Task: estimate the DFT-r2SCAN result for an O atom (bonded to 1 In, 1 Ga and 1 Zn; 3.43 Å from the defect) at an O vacancy (charge 0; the missing O was bonded to 2 In and 1 Ga; nearest metals In at 1.9 Å, In at 1.9 Å, Ga at 3.0 Å, In at 3.1 Å and Ga at 3.5 Å) in amorphous InGaZnO4 (remark: not checked against measurements; a learned potential made the glass; with the core hole its sign may differ).
Answer: ΔEB(O 1s, initial state) with respect to the pristine-film O average 0.06 eV and O 1s binding energy shift in the initial-state approximation, relative to the same atom without the defect 0.00 eV